At the r2SCAN+U level, Li6VCl8 Suzuki phase shows an electron effective mass for density of states calculations of 2.7 m_0, a NC (300 K) of 1.1e+20 cm⁻³, an energy offset of the next same-spin conduction band of 0.11 eV, a hole mass of 17 m_0, a mdh* of 11 m_0 and an effective density of states at the valence band edge at room temperature of 9.2e+20 cm⁻³.